Ti2V10Cr3Mo [No. 47] by HSE06 => heat of formation 0.24 eV atom⁻¹
TaTi3C4 [No. 65], neutral C(i) center, supercell of 32 atoms by r2SCAN+D3(BJ)-ATM+SOC => density of electronic states g(E) within roughly 0.4 eV on either side of the Fermi level 0.234 states/eV per atom
(001)-oriented Y3Ge2Si2 surface [No. 12], thickness t = 13.4 Å by LDA (remark: doubtful: it includes the strain energy of another functional's geometry) => E_surf 1.30 J/m^2
WCo3 [No. 139], Ru(Co) center (site 3 of 3), 1 of 24 replaced by PBEsol => lattice parameter along the a axis 3.561 Å, lattice constant c 14.29 Å, avg. dopant–NN distance (12 neighbors) 2.554 Å, relative change in volume per atom 1.091 %
In3Ga2As3Sb2 [Imm2] by PET-OMAD-S (machine-learned potential) => volume per atom 28.3 Å³/atom
Ta6CuPd3 [No. 38] by PBEsol (remark: doubtful: it relaxed to a cell whose proportions differ from the given one's by over 8%) => volume per atom 16.1 Å³/atom
Sc2PdZn5 [No. 11], Zr(Sc) center (10-fold site), 1 of 8 replaced by PET-OMAD-S (machine-learned potential) => substitution energy E_sub 0.34 eV
Mg2SnSiN4 [No. 17], neutral V(N) center (next to 1 Si), supercell of 32 atoms by DD-r2SCANH => computed largest energy gap near the Fermi level 1.750 eV, computed occupied-unoccupied gap 1.442 eV, net spin magnetization integrated over the cell 1 μ_B, maximum spin magnetic moment on a single atom 0.104 μ_B
Ta3In [Pm-3n], Mg substituting for In, 1 in 8 by r2SCAN => substitution energy E_sub 1.01 eV
(110)-oriented VNbO4 surface [No. 12], thickness t = 7.3 Å by HSE06 => average nearest-neighbor distance ⟨dNN⟩ 1.876 Å, extent of the slab's atomic coordinates along the surface normal 6.413 Å, shortest interatomic distance 1.807 Å
(010)-oriented ordered InP0.8Sb0.2 surface [No. 8], thickness t = 4.2 Å by r2SCAN+D3(BJ)-ATM => E_surf 0.60 J/m^2
TiMo3Si2C6 [No. 156], Zr(Ti) center, 1 of 4 replaced by PBEsol => density of electronic states g(E) within roughly 0.4 eV on either side of the Fermi level 0.401 states/eV per atom
(100)-oriented TiCuGeSi surface [No. 129], thickness t = 9.0 Å by PBEsol => E_surf 2.07 J/m^2
(010)-oriented WPt5 surface [No. 65], thickness t = 11.7 Å by HSE12s => computed electronic band gap 0.00 eV
K8CoCuP4 [P2/m] by PBEsol (remark: doubtful) => density of electronic states g(E) within roughly 0.4 eV on either side of the Fermi level 0.533 states/eV per atom, spin polarization P close to the Fermi level 15.45 %
(100)-oriented AgCd2GaSe4 surface [No. 121], thickness t = 15.0 Å by r2SCAN+rVV10 => E_surf 0.70 J/m^2
ZrTi6N7 [No. 139] by optB88-vdW => density of electronic states g(E) within roughly 0.4 eV on either side of the Fermi level 0.437 states/eV per atom
MgTiRh4Zn2 [No. 123], Al(Zn) center (site 1 of 2), 1 of 8 replaced by PBEsol => density of electronic states g(E) within roughly 0.4 eV on either side of the Fermi level 0.378 states/eV per atom
BaAuZn2Ga [No. 42] by r2SCAN+D4 => volume per atom 21.9 Å³/atom
Be3N2 [P63/mmc], (10-10) surface, 9.8 Å film by SCAN+rVV10 => EA 2.03 eV
(010)-oriented Y2ScAlO6 surface [No. 14], thickness t = 8.3 Å by HSE06 => average nearest-neighbor distance ⟨dNN⟩ 1.968 Å, extent of the slab's atomic coordinates along the surface normal 7.315 Å, shortest interatomic distance 1.808 Å
Pt3Cu2Al3 [No. 99], Co(Cu) center (next to 8 Al and 4 Pt), 1 of 8 replaced by r2SCAN => density of electronic states g(E) within roughly 0.4 eV on either side of the Fermi level 0.364 states/eV per atom
Ba2MgP2 [Cmc21], (100) surface, 4.4 Å film by r2SCAN+SOC (remark: doubtful: it includes the strain energy of another functional's geometry) => E_surf 0.61 J/m^2
niobium indium carbide MAX phase [No. 194], neutral V(C) center, supercell of 32 atoms by PBEsol => density of electronic states g(E) within roughly 0.4 eV on either side of the Fermi level 0.499 states/eV per atom